DFT results

Task: estimate the r²SCAN result for LAO in #74 (remark: doubtful: it includes the strain energy of another functional's geometry).
Answer: enthalpy of formation -3.7 eV/atom
In experiments on La2Al2O6 (R-3c), the formation enthalpy is -3588 kJ/mol (298 K).

Task: estimate the LAK result for W4CS in I-4m2 (remark: doubtful: it includes the strain energy of another functional's geometry).
Answer: enthalpy of formation 0.6 eV/atom

Q: What does LDA give for YCd2Si2 in #164?
A: The enthalpy of formation is -0.2 eV/atom.

Q: What does GGA-PBE give for CaTlInN2 in #8 (remark: doubtful: it includes the strain energy of another functional's geometry)?
A: The enthalpy of formation is -0.1 eV/atom.